[HSE06] Cs2Na2CeS4 in C2/m: theoretical band gap = 2.07 eV
[r²SCAN+U] ZnVO(SeO3)2 in P21/c: theoretical band gap = 1.91 eV